[r2SCAN] LaRuSn (C2/m): volume-normalized absorption cross section of a small nanosphere in water (400–700 nm) = 13 μm²/μm³, volume-normalized absorption cross section of a small nanosphere in water (700–1350 nm) = 5.0 μm²/μm³